| Compound | Case | Theory | Remark | Result |
|---|---|---|---|---|
| amorphous gallium zinc oxide with an atomic Ga:Zn ratio of 1:5 | Zn atom (bonded to 4 O and 1 H; to 4 O without the defect; 1.76 Å from the defect) at interstitial H (charge -1; as H on metal; nearest metals Zn at 1.6 Å, Zn at 1.8 Å, Zn at 3.1 Å, Zn at 3.2 Å and Ga at 3.3 Å) | r2SCAN | such values missed their lab check; a learned potential made the glass; usually not the lowest form at this charge | ⁶⁷Zn NMR quadrupolar coupling parameter C_Q 19.4 MHz; quadrupolar asymmetry parameter ηQ 0.40 |
| amorphous In-Zn oxide (In:Zn = 1:2) | Zn atom (bonded to 4 O; 3.18 Å from the defect) at interstitial H (charge -1; as a hydroxyl; nearest metals Zn at 2.5 Å, Zn at 2.6 Å, Zn at 2.7 Å, Zn at 2.8 Å and Zn at 2.9 Å) | LAK on r2SCAN geometries | such values missed their lab check; a learned potential made the glass; it may ionize in a larger cell; metals trap two of the electrons, and in HSE06 such forms are almost never as stable as charge +1; includes a lasting rearrangement of the glass | ⁶⁷Zn NMR quadrupolar coupling parameter C_Q -3.9 MHz |